formula & case & theory & remark & result \\
\hline
SiH$_4$/α-cristobalite SiO$_2$(101) with 4.9 OCH$_3$ nm⁻² & undissociated, 0.61 molecules/nm² & rev-vdW-DF2//r²SCAN+rVV10 & not checked against measurements & adsorption energy (negative if bound) -0.20 eV \\
ZrCp(NMe2)3 adsorbed on Si(100)-(2×1), with one Cl on each dimer atom & undissociated, 0.85 molecules/nm² & HSE06-D3//r²SCAN+rVV10 & not checked against measurements; the gap nearly closes, so it's sensitive to the cell and method & adsorption energy (negative if bound) -0.67 eV \\
NH$_3$(ads) on β-Si$_3$N$_4$(0001), surface termination 6.0 OH/nm² + 6.0 NH/nm² & undissociated, 0.67 molecules/nm² & r²SCAN+rVV10 & not checked against measurements; the surface is metastable, as it has a lower form & adsorption energy (negative if bound) -0.67 eV \\
Mo(PhEt)2 adsorbed on Mo(110) precovered with 9.1 O per nm² & 1.75 nm² cell, PhEt: ethylbenzene & rev-vdW-DF2 & this method missed its lab check on clean surfaces; includes a transfer of charge that depends on the cell, and is probably overstated & adsorption energy E$_{ads}$ (negative = bound) -1.76 eV \\
hydroxylated α-Al$_2$O$_3$(0001) (15.3 bridging OH per nm²) with adsorbed COF$_2$ & undissociated, 0.73 molecules/nm² & RPBE-D3//r²SCAN+rVV10 & not checked against measurements & adsorption energy (negative if bound) -0.42 eV \\
O$_3$* on rutile TiO$_2$(110) chlorinated with 2.6 on-top and 2.6 bridging Cl per nm² & undissociated, 0.87 molecules/nm² & HSE06-D3//r²SCAN+rVV10 & not checked against measurements; depends on the slab's thickness & adsorption energy (negative if bound) -0.54 eV \\
ZrCl$_4$ on θ = 0.25 ML O (hcp hollows, 2×2) on Ru(0001) & undissociated, 0.99 molecules/nm² & vdW-DF2 & not checked against measurements & adsorption energy (negative if bound) -1.70 eV \\
atomic I adsorbed on Rh(111) precovered with 6.0 I per nm² & 1.01 nm² cell & rev-vdW-DF2 & this method missed its lab check on clean surfaces & adsorption energy E$_{ads}$ (negative = bound) -2.31 eV; coverage-induced change in adsorption energy from the clean surface (positive if weaker) 1.08 eV \\
CF precursor or reactant on a fluorinated monoclinic HfO$_2$($\bar{1}$11) surface with 18.3 fluorine atoms per nm² & undissociated, 0.76 molecules/nm² & RPBE-D3//r²SCAN+rVV10 & not checked against measurements; the surface is metastable, as it has a lower form; at best metastable, as a reacted form is lower in r2SCAN+rVV10; a bond of the surface opens & adsorption energy (negative if bound) -0.83 eV \\
Ta(NtBu)(NEt2)3 adsorbed on bare NiSi(010), in the setting Pnma, whose b is the shortest axis & undissociated, 0.44 molecules/nm² & vdW-DF2 & not checked against measurements; the slab relaxes otherwise than in r2SCAN+rVV10; the thin slab distorts; the surface is metastable, as it has a lower form & adsorption energy (negative if bound) -0.82 eV \\
NF$_3$ on the bare p(2×2)-reconstructed Ge(100) surface with buckled dimers & undissociated, 0.78 molecules/nm² & RPBE-D3//r²SCAN+rVV10 & the same calculation in r2SCAN+rVV10 missed its lab check; at best metastable, as a reacted form is lower in r2SCAN+rVV10 & adsorption energy (negative if bound) -0.05 eV \\
acetylacetone (enol) adsorbed on Si0.5Ge0.5(100)-(2×1), with one H on each dimer atom & undissociated, 0.82 molecules/nm² & RPA@PBEsol//r²SCAN+rVV10 & not checked against measurements; one random arrangement of the alloy; at best metastable, as a reacted form is lower in r2SCAN+rVV10 & adsorption energy (negative if bound) -0.36 eV \\